HSE gives Ni2PtPdSi4 (Pm, No. 6) an electronic DOS in a window of about ±0.4 eV centered on the Fermi energy of 0.241 states/eV per atom and a largest normal-mode wavenumber at the simulation cell's Brillouin-zone center of 411.4 1/cm.
SG4 gives Zn incorporated on the Cu sublattice (Zn_Cu) in CuSrO2 (Cmcm, No. 63) (1/8 substitution) an electronic DOS in a window of about ±0.4 eV centered on the Fermi energy of 0.211 states/eV per atom.
r²SCAN predicts that neutral N in an interstitial position (N_i) in Sn6CuPd12 (R-3, No. 148) (simulation box of 38 atoms) has an electronic DOS in a window of about ±0.4 eV centered on the Fermi energy of 0.344 states/eV per atom.
GGA-PBEsol predicts that a neutral native Ba interstitial (Ba_i) in AuCaBa3 (Pm-3m, No. 221) (simulation box of 35 atoms) (remark: doubtful: a label or description may not fit the structure that was computed) has an electronic DOS in a window of about ±0.4 eV centered on the Fermi energy of 1.302 states/eV per atom.
GGA-PBEsol gives Zr5C4N (Immm, No. 71) an electronic DOS in a window of about ±0.4 eV centered on the Fermi energy of 0.180 states/eV per atom.
TM gives Mg3Ge2 (P43212, No. 96) an electronic DOS in a window of about ±0.4 eV centered on the Fermi energy of 0.323 states/eV per atom.
GGA-PBEsol predicts that a neutral V vacancy (site 2 of 5) in V12MnAl3 (Pmmm) (32-atom cell) has an electronic DOS in a window of about ±0.4 eV centered on the Fermi energy of 1.079 states/eV per atom.
EV93 gives Zn substituting for Al in W2MoAl (P42/mmc) (1 in 8) an electronic DOS in a window of about ±0.4 eV centered on the Fermi energy of 0.387 states/eV per atom.
GGA-PBEsol predicts that a neutral Al monovacancy (V_Al) in Al4AuPt (P4/mmm, No. 123) (simulation box of 24 atoms) has an electronic DOS in a window of about ±0.4 eV centered on the Fermi energy of 0.347 states/eV per atom.
GGA-PBEsol gives As substituting for N (next to 5 Ti and 1 Zr) in ZrTi2Nb2N5 (I4mm) (1 in 25) an electronic DOS in a window of about ±0.4 eV centered on the Fermi energy of 0.382 states/eV per atom.
HSE predicts that Pd3YBa2Sb4 (C222, No. 21) has an electronic DOS in a window of about ±0.4 eV centered on the Fermi energy of 0.308 states/eV per atom.
r²SCAN predicts that Ge incorporated on the Si sublattice (Ge_Si) in linzhiite (iron disilicide) (1/16 substitution) has an electronic DOS in a window of about ±0.4 eV centered on the Fermi energy of 0.387 states/eV per atom.
r²SCAN predicts that Hf incorporated on the Ta sublattice (Hf_Ta) in Cu2Ta (P6/mmm, No. 191) (1/12 substitution) has an electronic DOS in a window of about ±0.4 eV centered on the Fermi energy of 0.297 states/eV per atom.
r2SCAN+SOC gives a neutral Hf vacancy in HfZrCS (P63mc) (32-atom cell) an electronic DOS in a window of about ±0.4 eV centered on the Fermi energy of 0.241 states/eV per atom.
HSE predicts that Mn incorporated on the Ir sublattice (Mn_Ir) in IrY2Si2 (C2/m, No. 12) (1/6 substitution) has an electronic DOS in a window of about ±0.4 eV centered on the Fermi energy of 0.466 states/eV per atom.
v2-sregTM gives Al5Ti2 (I4/mmm, No. 139) an electronic DOS in a window of about ±0.4 eV centered on the Fermi energy of 0.688 states/eV per atom.